We ran ωB97M-V/SMD//B3LYP-D4 on the second transition state in the aqueous cleavage of the Y-O bond of YF2(H2O)-OY(OH)2(H2O) (a cluster model of Y2O3) by H2O2 (keeping its O-O bond) (3 further explicit waters, etchant at 1 mol/L, a path on which the metal first binds the new group; at this point: Y-O forms and Y-O breaks) and found that its Wiberg bond index (WBI) for the Y-O bond to the departing group is 0.07, its IAO-derived charge of the yttrium center is 1.61 e, its leaving O atom charge (IAO) is -0.86 e and its Wiberg index for the partially formed Y-O bond is 0.30.
We ran ωB97M-V/SMD//B3LYP-D4 on the second transition state in the aqueous cleavage of the Y-O bond of YCl2(H2O)-OY(OH)2(H2O) (a cluster model of Y2O3) by H2O2 (keeping its O-O bond) (3 further explicit waters, etchant at 1 mol/L, a path on which the metal first binds the new group; at this point: H transfer) and found that its Wiberg bond index (WBI) for the Y-O bond to the departing group is 0.43, its IAO-derived charge of the yttrium center is 1.20 e and its leaving O atom charge (IAO) is -0.83 e.